Calculated properties

β-LiAl (Fd-3m, #227), (001) biaxial strain, ε = +1% by r2SCAN => DOS within ~0.2 eV of E_F 0.134 states/eV per atom, directionally averaged bare plasma frequency 2.542 eV, ab-plane unscreened plasma frequency 2.695 eV, Drude plasma energy ħω_p along the c axis 2.207 eV, direction-averaged ρλ 45.14 10⁻¹⁶ Ω m², in-plane ρλ product 40.45 10⁻¹⁶ Ω m²
Pt2Cu3 (P-3m1, #164) by PBEsol => directionally averaged bare plasma frequency 3.643 eV, ab-plane unscreened plasma frequency 2.550 eV, Drude plasma energy ħω_p along the c axis 5.178 eV, direction-averaged ρλ 17.03 10⁻¹⁶ Ω m², in-plane ρλ product 22.92 10⁻¹⁶ Ω m², ρ_0 × λ (∥ c) 11.25 10⁻¹⁶ Ω m²